With hybrid DFT (HSE06), we obtain for TlAuSe2 [P4/mbm] a calculated bandgap energy of 0.38 eV.
With DFT (r2SCAN), we obtain for Ba(OH)2·H2O [Cm] a calculated bandgap energy of 5.10 eV.
Calculations on MgAl2ZrN4 [I-4] with hybrid DFT (HSE06) yield a calculated bandgap energy of 4.39 eV.
Calculations on ZrCrRh6C [F-43m] with DFT-PBE yield a calculated bandgap energy of 0.00 eV.